First-principles data

Task: estimate the DFT-PBEsol result for HfLi8O6 in R-3, no. 148 (remark: without LO-TO splitting).
Answer: highest optical phonon frequency at Γ 679 cm⁻¹

Q: What does PET-OMAD-S (machine-learned potential) give for CSiSn in Cm, no. 8 (remark: without LO-TO splitting)?
A: The highest optical phonon frequency at Γ is 978 cm⁻¹.

Q: What does DFT-PBE give for Cd2MgO4Sn in P4mm, no. 99 (remark: without LO-TO splitting)?
A: The highest optical phonon frequency at Γ is 586 cm⁻¹.

Task: estimate the optB88-vdW result for MoS4Ta in P-6m2, no. 187 (remark: without LO-TO splitting).
Answer: highest optical phonon frequency at Γ 434 cm⁻¹